| Compound | Method | Remark | Result |
|---|---|---|---|
| Ru self-diffusion along the (11-22)[1-100] symmetric tilt grain boundary in hcp Ru | RPBE | the same calculation in r2SCAN missed its lab check | activation energy for diffusion along [1-100] (including any defect formation energy) 3.89 eV; activation energy for diffusion along [11-2-3] (including any defect formation energy) 3.18 eV; activation energy in the easiest direction minus the bulk value -1.73 eV |
| Rh self-diffusion along the Σ7 (321)[-111] symmetric tilt grain boundary in fcc Rh | PBEsol | the same calculation in r2SCAN missed its lab check | activation energy for diffusion along [-111] (including any defect formation energy) 1.72 eV; activation energy for diffusion along [1-45] (including any defect formation energy) 2.06 eV; activation energy in the easiest direction minus the bulk value -2.36 eV |
| Cu self-diffusion along the Σ9 (111)/(-1-15)[1-10] asymmetric tilt grain boundary in fcc Cu | r²SCAN | this method missed its lab check | activation energy for diffusion along [1-10] (including any defect formation energy) 1.04 eV; activation energy for diffusion along [11-2] (including any defect formation energy) 1.46 eV |
| Al self-diffusion along the Σ5 (001) twist grain boundary in fcc Al | r²SCAN | this method missed its lab check | activation energy for diffusion along [310] (including any defect formation energy) 0.69 eV; activation energy for diffusion along [-130] (including any defect formation energy) 0.72 eV; activation energy in the easiest direction minus the bulk value -0.82 eV |
| Ga diffusion along the Σ7(321)[-111] STGB in fcc Au | PBEsol | the same calculation in r2SCAN missed its lab check | activation energy for diffusion along [-111] (including any defect formation energy) 0.98 eV; activation energy for diffusion along [1-45] (including any defect formation energy) 0.98 eV; activation energy in the easiest direction minus the bulk value 0.00 eV; effective boundary activation energy with segregation, Q$_{gb}$ + E$_{seg}$, minus the bulk activation energy (lowest-Q direction) -0.57 eV |
| self-diffusion in bulk Mo | r2SCAN+rVV10 | the same calculation in r2SCAN missed its lab check | Arrhenius activation energy for diffusion, including any point-defect formation term 4.57 eV |